Simulation summary

tetragonal SrAl$_{4}$ [I4/mmm], (100) facet, film 4.4 angstroms in thickness
functional: PBE+D3
remark: doubtful: it includes the strain energy of another functional's geometry
E$_{surf}$: 1.01 J/m2

L12 Fe3Pt [Pm-3m], (111) surface, 6.5 Å film
functional: GGA-PBEsol
remark: doubtful: it includes the strain energy of another functional's geometry
E$_{surf}$: 2.28 J/m2